First-principles data

Task: estimate the PBEsol with ACBN0's U's result for Tl2Mn2O7 (space group Fd-3m).
Answer: theoretical ACBN0 band gap 0.95 eV
In experiments on it, the optical gap is 1.6 eV (pyrochlore, 295 K, onset of optical conductivity, with absorption tail below, reflectance).